{"compound": "ScBi2SbS6", "space_group": "P1", "system": "-1.2% uniaxial strain along [001]", "method": "DD-RSH-CAM", "calculated energy gap [eV]": 2.39}
{"compound": "BeMg₂Zn₂Te₅", "space_group": "No. 160", "system": "uniaxial [11̄00] strain of +2.4%", "method": "optB88-vdW", "calculated energy gap [eV]": 1.50}
{"compound": "TiSn2S5Se", "space_group": "P3m1", "method": "mTASK", "calculated energy gap [eV]": 0.87}
{"compound": "β-cristobalite-type GeO₂", "space_group": "No. 122", "measured": "GeO2 (amorphous): optical gap = 5.63 eV", "method": "evGW@r2SCAN", "calculated energy gap [eV]": 7.87}
{"compound": "NiSn", "space_group": "P63/mmc", "system": "on the lattice of IrSn", "method": "HSE06 hybrid DFT", "calculated energy gap [eV]": 0.00}
{"compound": "RbMg₄P₂As", "space_group": "No. 123", "system": "uniaxial [100] strain of +3.6%", "method": "MN15-L", "calculated energy gap [eV]": 1.46}
{"compound": "TiWGeSi₃", "space_group": "No. 99", "method": "HSE06 hybrid DFT", "calculated energy gap [eV]": 0.00}
{"compound": "Os4Si3Ge", "space_group": "R3", "system": "on the lattice of V4Si3Ge", "method": "HSE06 hybrid DFT", "calculated energy gap [eV]": 1.06}
{"compound": "Hf₂SSe₂Te", "space_group": "No. 156", "system": "uniaxial [112̄0] strain of -0.75%", "method": "r2SCAN+rVV10", "calculated energy gap [eV]": 0.00}
{"compound": "Ca₃Ga₃Si₂NbO₁₄", "space_group": "No. 150", "method": "r2SCANh", "calculated energy gap [eV]": 5.10}
{"compound": "NaAgAl2S4", "space_group": "I-4", "system": "+1% biaxial strain in the (001) plane", "method": "HSE06 hybrid DFT", "calculated energy gap [eV]": 3.53}
{"compound": "Sr2NI", "space_group": "P63/mmc", "system": "at 0.5 GPa", "method": "r2SCAN meta-GGA", "calculated energy gap [eV]": 2.34}